First-principles data

Na3Cr2MoO6 (C2/m) by r2SCAN+U -> E_above_hull 5 meV per atom, D_calc 4.73 g/cm3